First-principles data

## CaCd2Sb2 (space group P-3m1)
r²SCAN+rVV10 results
specific heat c_v at 298 K: 0.239 kJ/(kg K)

## Zn2AlO2N (space group Cmc2_1, orthorhombic)
r2SCAN results
specific heat c_v at 298 K: 0.537 kJ/(kg K)